DFT results

GdRu2 in P63/mmc by DFT-r2SCAN -> volume-specific absorption cross-section σ_abs/V of a small sphere in H₂O (400–700 nm) 11 μm²/μm³, volume-specific absorption cross-section σ_abs/V of a small sphere in H₂O (700–1350 nm) 3.3 μm²/μm³
Sr2SnGe2 in Cmmm by DFT-r2SCAN -> volume-specific absorption cross-section σ_abs/V of a small sphere in H₂O (400–700 nm) 15 μm²/μm³, volume-specific absorption cross-section σ_abs/V of a small sphere in H₂O (700–1350 nm) 10 μm²/μm³
La2AgZn4Si3 in P-4m2 by DFT-r2SCAN -> volume-specific absorption cross-section σ_abs/V of a small sphere in H₂O (400–700 nm) 12 μm²/μm³, volume-specific absorption cross-section σ_abs/V of a small sphere in H₂O (700–1350 nm) 4.4 μm²/μm³
K2Hg7 in P-3m1 by DFT-r2SCAN -> volume-specific absorption cross-section σ_abs/V of a small sphere in H₂O (400–700 nm) 18 μm²/μm³, volume-specific absorption cross-section σ_abs/V of a small sphere in H₂O (700–1350 nm) 10 μm²/μm³
CuInZrTe2Se in Cmcm by r2SCAN+rVV10 -> volume-specific absorption cross-section σ_abs/V of a small sphere in H₂O (400–700 nm) 11 μm²/μm³, volume-specific absorption cross-section σ_abs/V of a small sphere in H₂O (700–1350 nm) 2.5 μm²/μm³
Ca2Ru12P7 in P-6 by DFT-r2SCAN -> volume-specific absorption cross-section σ_abs/V of a small sphere in H₂O (400–700 nm) 13 μm²/μm³, volume-specific absorption cross-section σ_abs/V of a small sphere in H₂O (700–1350 nm) 4.2 μm²/μm³
V6FeRh in Cmmm by DFT-r2SCAN -> volume-specific absorption cross-section σ_abs/V of a small sphere in H₂O (400–700 nm) 10 μm²/μm³, volume-specific absorption cross-section σ_abs/V of a small sphere in H₂O (700–1350 nm) 2.9 μm²/μm³
Sc2MgO in R3m by DFT-r2SCAN -> volume-specific absorption cross-section σ_abs/V of a small sphere in H₂O (400–700 nm) 30 μm²/μm³, volume-specific absorption cross-section σ_abs/V of a small sphere in H₂O (700–1350 nm) 5.8 μm²/μm³